Calculated properties

According to HSE06 ΔSCF on r2SCAN+rVV10 geometries, a surface Hf atom (bonded to 6 O; 2.1 Å below the surface's top heavy atom) of HfO₂ (amorphous, bare surface) (remark: its lab check passed, but had no case like this; one small patch, and a learned potential made the glass; less sure for a transition metal in a compound) has a ΔBE(Hf 4f7/2) vs. the substrate peak of 0.39 eV.
According to PBEsol ΔSCF on r2SCAN+rVV10 geometries, a Hf atom (in C8H21HfN2O; bonded to O and 2 N, and to 2 O of the surface) of the adsorbed product of the step O-Hf(NEt2)3* + H2O → O-Hf(NEt2)2(OH)* + HNEt2 (earlier: Hf(NEt2)4 binds at O-H and loses NEt2 as HNEt2) on silanol-terminated SiO₂ (α-cristobalite, (101) face) with 4.9 single ≡Si–OH sites per nm² (adsorbed at an areal density of 0.61/nm²) (remark: not checked against measurements; the product may have lower forms; less sure for a transition metal in a compound) has a core-level Hf 4f7/2 binding-energy shift (relative to Hf bonded to 4 N in gaseous Hf(NEt2)4) of 1.00 eV.